Simulation summary

formula & symmetry & system & theory & E$_{vac}$ − E$_{VBM}$ [eV] \\
\hline
Na$_{2}$CrO$_{4}$(100) & I$\bar{4}$2m & 13.8 Å film & GGA-PBEsol & 6.64 \\